Computed values

hybrid DFT (HSE06) gives an O vacancy near the interface of amorphous Al2O3 on the (001) surface of bixbyite In2O3 (z = 1.9 Å into a-Al2O3 (z = 0 at interface 2), bonding neighbors: 3 Al) (remark: one site in one model; one charge is only metastable; this method missed its lab check; includes rebonding) a vertical level above valence band of bixbyite In2O3 (charge 0 to +1) of 2.19 eV, an E_relax after vertical transition (0 → +1) of 1.64 eV and a mass-weighted atomic displacement on charge capture or emission, ΔQ (+1/0) of 6.9 amu^½ Å.